Simulation summary

| formula | system | theory | remark | result |
|---|---|---|---|---|
| freestanding AlN thin film with (0001) orientation and 7 cation layers derived from the wurtzite structure (P63mc) | 2×2 lateral cell, 3 adsorbed OH⁻ on the positive polar face and 3 H⁺ on the negative one, 1 Lu on Al sites per 33 Å² in the first cation layer of the negative face | one-shot HSE06 on r²SCAN+rVV10 orbitals and geometries | not checked against measurements | solution energy (taking up rock-salt LuN and giving off wurtzite AlN) 2.179 eV per Lu |
| vacuum-separated ZrO2 (001) slab containing 6 cation planes and constructed from the non-centrosymmetric orthorhombic structure (space group Pca2_1) | polar axis [001], (1×2) surface cell of 53 Å² with 2 × (OH⁻ adsorbed on the P+ surface, H⁺ on the P− surface) and 2 Lu_Zr + 1 V_O, dopants at the slab center | LDA on r²SCAN+rVV10 geometries | not checked against measurements; the doped film is only metastable; includes a rearrangement of a face | Lu incorporation energy from bixbyite Lu2O3 with monoclinic ZrO2 formed -0.060 eV per Lu |
| free-standing (110)-cut membrane of rutile-structured TiO2 (P42/mnm) comprising 6 cationic layers | (2×1) surface supercell, unpassivated, 2 Lu_Ti + 1 V_O per 38 Å², dopants in the central layers | LDA on r²SCAN+rVV10 geometries | not checked against measurements | solution energy (taking up bixbyite Lu2O3 and giving off rutile TiO2) 1.138 eV per Lu; absolute difference in vacuum-level step between the doped and undoped films 0.83 eV |